Computed values

PET-OMat-S (machine-learned potential) run on monoclinic potassium trifluorochromate(II) [C2/m], -2.4% biaxial strain in the (001) plane, other dimensions held finished: elastic strain energy = 7.695 meV/atom, direction-averaged in-plane stress σ_ip (positive for tension) = -3.564 GPa
r2SCAN meta-GGA run on cubic Sr2TiGeO6 [Fm-3m] finished: E_f = -3.0 eV/atom
DFT (PBE) run on Mg2GeSiO6 [R3], R3 order with 12% unlike pairs finished: effective mass of electrons = 0.35 m₀
DFT (PBEsol) run on trigonal ScGaAl2N4 [P3m1], P3m1 order with 30% unlike pairs finished: mean atomic volume = 12 A^3/atom
r2SCAN meta-GGA run on orthorhombic WMoO6 [Imma], +0.5% biaxial strain in the (100) plane finished: unit-cell edge length a = 7.482 Å, cell parameter along the b axis = 7.524 Å, c lattice constant = 8.080 Å, crystallographic density D_x = 5.488 g cm⁻³, average nearest-neighbor distance = 1.813 Å, shortest Mo–X distance (X in the first shell) = 1.718 Å
vdW-DF run on MnAuNiIn [F-43m], +3.38% shear strain between [110] and [001] finished: DOS within ~0.2 eV of E_F = 0.568 states/eV per atom, average Fermi velocity = 5.712 10⁵ m/s, spin polarization near the Fermi level = -31.29 %, maximum site-projected spin moment = 3.692 μ_B
DFT (PBE) run on NiCu2O4 [I41/a] finished: DOS within ~0.4 eV of E_F = 0.491 states/eV per atom
rSCAN run on Cu3Au-type Ag3Au, on the lattice of Ag3In finished: DOS within ~0.2 eV of E_F = 0.264 states/eV per atom
optB88-vdW run on La2Ni5Cu5 [Amm2], -4.5% biaxial strain in the (001) plane, other dimensions held finished: DOS within ~0.4 eV of E_F = 0.478 states/eV per atom
MS2 run on cubic titanium(IV) oxide [Fd-3m], at 1.5 GPa finished: effective mass of electrons = 0.97 m₀; vs measured: TiO2 (anatase, I41/amd) at ambient pressure: electron mass 1 m_e (approximate)
DFT (PBE) run on monoclinic Mo4S7Se [Cm] (remark: doubtful) finished: effective mass of electrons = 0.57 m₀
DFT (PBE) run on tetragonal SnZnS2 [P4/mmm] finished: mean atomic volume = 19 A^3/atom
DFT-LDA run on Cd2AsCl [R3m], at 2 GPa finished: mean atomic volume = 26 A^3/atom
r2SCAN+D3(BJ) run on Ga2SeS [R3m] finished: theoretical electronic band gap = 1.7 eV
PBE+D3(BJ) run on Al2AsPO8 [P222] finished: effective mass of electrons = 0.67 m₀
r2SCAN meta-GGA run on rhombohedral YScIn2N4 [R-3m], -3% uniaxial strain along [11-20] finished: lowest optical-branch frequency at the BZ center (negative for an imaginary mode) = 81.17 cm⁻¹, mean clamped-ion dielectric constant = 7.963, orientationally averaged refractive index in the long-wavelength limit = 2.822